At the GGA-PBEsol level, La3Au2Zn in P4/mmm shows a density of states within about 0.4 eV of the Fermi energy of 0.917 states/eV per atom and a maximum phonon frequency at Γ (simulation cell) of 137.4 cm^-1.